Calculated properties

Crystal	System	Theory	Mean Bader charge on K atoms [e]	Mean Bader charge on Hf atoms [e]	Mean Bader charge on O atoms [e]
antipolar orthorhombic (Pbca) HfO2 with K on 6.25% of the cation sites and compensating vacancies on 4.69% of the O sites	stress-free, one quasi-random Hf30K2O61 cell	r²SCAN+rVV10	0.81	2.72	-1.36